Computed values

Q: What does PET-OMat-S (machine-learned potential) give for SnHfC₂ [No. 156]?
A: The softest optical mode frequency at q = 0 (negative if unstable) is 40.97 1/cm.

Task: estimate the LDA result for CdO [No. 136].
Answer: Voigt–Reuss–Hill shear modulus 12.55 GPa, aggregate Young's modulus Y (VRH) 36.13 GPa, single-crystal elastic constant C11 98.89 GPa, single-crystal elastic constant C12 89.76 GPa, single-crystal elastic constant C13 111.2 GPa and single-crystal elastic constant C33 175.8 GPa